DFT results

We ran r²SCAN+rVV10 on SrSiO3 [Pm-3m] and found that its net moment is 0.00 μB per atom.
We ran r²SCAN on SrMg9Ga3 [C2/m] and found that its net moment is 0.00 μB per atom.